## hexagonal SrAuP (P6₃/mmc, #194)
r²SCAN results
crystallographic density D_x: 7.54 g/cc
formation energy with respect to competing phases: -105 meV per atom
cohesion energy: 3.91 eV/atom
density of states at the Fermi level: 0.04 per eV per atom

## trigonal K₂BaO₂ (P3̄m1, #164)
DD-r2SCANH with spin-orbit coupling results
calculated energy gap: 4.9 eV

## monoclinic Ag₂CdSiS₄ (Pc, #7), temperature: 600, bands: hse06, carriers: electrons, doping: 19
r2SCAN's bands fitted to HSE06's (with spin-orbit coupling) results
band gap used in the calculation (HSE06 with spin-orbit coupling): 2.56 eV

## MnB4 (Pnnm)
phonons alone in PBEsol, with the spins held in order, at 300 K results
phonon-limited electron mean free path at 300 K: 11.6 nm
ρ_ph(300 K): 35.84 micro-ohm cm

## Sc2InAl (P4/mmm)
r²SCAN results
shear modulus: 43 GPa
Young's modulus E: 109 GPa

## monoclinic Ba₄Ga₂O₇ (P2₁/c, #14)
r²SCAN results
crystallographic density D_x: 5.85 g/cc
formation energy with respect to competing phases: -41 meV per atom
cohesion energy: 5.25 eV/atom

## monoclinic ordered BeSnSb₀.₅P₁.₅ (C2, #5)
r2SCANh results
calculated energy gap: 1.1 eV

## wurtsalt ZnZrN₂
an optimally tuned hybrid (PBE-based, with a spin-orbit correction) results
calculated optimally tuned hybrid-functional separation between the lowest direct gap and the fundamental gap: 0.67 eV

## tetragonal ZrOTe (P4/nmm, #129), temperature: 900, bands: hse06, doping: 21
Boltzmann transport at a constant relaxation time (r2SCAN's bands fitted to HSE06's, with spin-orbit coupling) results
thermopower at 900 K for electron doping of 10²¹ cm⁻³ within the constant scattering time approximation: -210 μV/K
conductivity mass for n-type doping of 10²¹ cm⁻³ at 900 K: 1.60 m₀
N_v*K* (n-type, n = 10²¹ cm⁻³, T = 900 K): 3.2
maximum n-type power factor at 900 K (τ = 10 fs): 77.2 μW/(cm K²)
maximum n-type power factor along the best axis at 900 K (τ = 10 fs): 104.3 μW/(cm K²)
n-type power factor anisotropy at 900 K (best-axis peak over worst-axis value at the same doping): 4.4

## cubic In₃VO₆ (Ia3̄, #206)
r²SCAN results
shear modulus: 70 GPa
Young's modulus E: 185 GPa

## monoclinic Zn₂NiSeO₆ (C2/c, #15)
HSE06 results
Λ at κ_cum/κ_L = 0.5 (HSE06 phonon BTE, 300 K): 138.3 nm
HSE06-BTE ratio of four-phonon to total scattering for heat-conducting modes at T = 300 K: 4.7 %

## hexagonal Ba₃GaN₃ (P6₃/m, #176), temperature: 900, bands: hse06, doping: 19
r2SCAN's bands fitted to HSE06's (with spin-orbit coupling) results
bandgap of the input band structure (HSE06 with spin-orbit coupling, negative if the bands overlap): 1.20 eV

## TlScS2 (P63/mmc), gap: own, wavelength: 193, period: 100, width: 30, height: 150
r2SCAN, with independent particles results
Re(ñ) of the film at 193 nm: 1.27
193 nm k value of the film: 2.08

## cubic TiPtZn₂ (F4̄3m, #216)
r²SCAN results
mean atomic volume: 15 Å^3/atom

## γ-brass Au₅Cd₈
r²SCAN results
crystallographic density D_x: 12.51 g/cc
formation energy with respect to competing phases: 48 meV per atom
cohesion energy: 2.14 eV/atom
density of states at the Fermi level: 0.14 per eV per atom

## hexagonal BaTiSi₃O₉ (P6̄c2, #188)
r²SCAN results
formation energy: -3.2 eV/atom

## triclinic magnesium metavanadate (P1̄, #2), (120) face
r2SCAN+U results
remark: perhaps lowered by a distortion
surface energy γ: 0.7 J/m2

## monoclinic Fe₆BP (P2₁/m, #11)
phonons alone in PBEsol, with the spins held in order, at 300 K results
ρ_ph(300 K): 74.92 micro-ohm cm
phonon-limited electron mean free path at 300 K: 3.5 nm

## tetragonal TiGeO₄ (I4₁md, #109)
DD-RSH-CAM with spin-orbit coupling results
calculated energy by which the lowest direct gap exceeds the band gap with the DD-RSH-CAM functional: 0.00 eV

## Sc2BeSi3 (Fmmm)
r²SCAN results
shear modulus: 82 GPa
Young's modulus E: 196 GPa

## alpha-ZrSi (Pnma)
linear response in r2SCAN results
λ_ep: 0.15

## rhombohedral HgGa₄P₄Se (R3m, #160)
r²SCAN results
crystallographic density D_x: 5.22 g/cc
formation energy with respect to competing phases: 29 meV per atom
cohesion energy: 3.23 eV/atom

## CdIn7 (Fm-3m)
phonons alone in r2SCAN, at 300 K results
electron MFP at 300 K (r²SCAN, incl. SOC correction if any): 7.0 nm
phonon contribution to the electrical resistivity at 300 K at the r2SCAN level, with any spin-orbit coupling (SOC) correction included: 12.91 micro-ohm cm

## Mg5ZnO6 (C2/m)
r²SCAN results
optical permittivity ε_opt: 3.23
lowest optical phonon frequency at Γ: 185 cm-1
ω_max(Γ) with LO–TO splitting: 696 cm-1
average frequency of the IR-active modes: 324 cm-1